We ran r²SCAN+rVV10 on the band of the O-H stretch of weakly hydrogen-bonded OH bonded to Si (the 2nd highest in wavenumber of 3 such; one mode per cell) at the reacting site after the step Hf-O-H* + HfCl4 → Hf-O-HfCl3* + HCl (earlier: HfCl4 binds at O-H and loses Cl as HCl, then H2O replaces the grafted group's Cl with OH, releasing HCl (three times)) on OH-terminated α-cristobalite SiO₂(101) with 4.9 single Si-OH groups per nm² (cell area 1.6 nm²) (remark: the product may have lower forms) and found that its mean length of the bonds involved in the stretch is 0.968 Å, its Cartesian interatomic force constant along the bond is 46.7 eV/Å² and its hydrogen-bonding distance r(H···Cl) is 2.43 Å.
When the band of the Si-H stretch of SiH bonded to B, C and two Si (one mode per cell) at the reacting site after the step BH3(g) → BH2* + H* (at the two atoms of one dimer (bare Si and bare C)) on clean Si(001)-2×1 (2.4 nm² cell) is calculated with r²SCAN+rVV10 (remark: the product may have lower forms), the mean length of the bonds involved in the stretch is 1.505 Å and the Cartesian interatomic force constant along the bond is 14.7 eV/Å².